hybrid DFT (HSE06) run on α-Al2O3 (R-3c), complex formed by substitutional Ge on the Al site and substitutional La on the Al site (Ge_Al–La_Al), charge +2, spin 1/2, about C1 symmetry, nucleus: O with 3 Al at 1.87 to 1.94 Å, 1 O at 2.09 Å and 1 La at 2.21 Å, 2.09 Å from the atom with the most spin finished: local p-channel spin population (PAW-sphere projection) = 0.311 electrons
hybrid DFT (HSE06) run on HfO2 (Pca21), Ta on Hf's site next to Y on Hf's site, charge +1, spin 1/2, about C1 symmetry, nucleus: O with 2 Hf at 2.11 to 2.15 Å, 1 Y at 2.37 Å and 1 O at 2.38 Å, with the most spin (remark: the electron may be partly the host's own) finished: local p-channel spin population (PAW-sphere projection) = 0.554 electrons